Computed values

Q: What does PET-OMAD-S (machine-learned potential) give for RbCsAu<sub>4</sub>AsP (F222, no. 22) (remark: doubtful: it relaxed to a cell whose proportions differ from the given one's by over 8%)?
A: The mixing energy relative to RbCsAu<sub>4</sub>P<sub>2</sub> and RbCsAu<sub>4</sub>As<sub>2</sub> in the I-4m2 structure is 2.481 meV atom⁻¹.